DFT results

When the (010) face of As₂Ga₃Sb in Imm2, #44 (12.3 Å film) is calculated with DFT-PBEsol, the electron affinity is 4.04 eV. When the (112̄0) face of Al₂CaPbSi in P3m1, #156 (6.5 Å film) is calculated with DFT (LDA), the electron affinity is 4.07 eV. We ran DFT-PBE on the (112̄0) face of GaInP₂ in P3m1, #156 (4.0 Å film) and found that its electron affinity is 3.73 eV. We ran DFT-PBE on the (101) surface of KInTe2 in I4/mcm (8.3 Å film) and found that its electron affinity is 3.08 eV.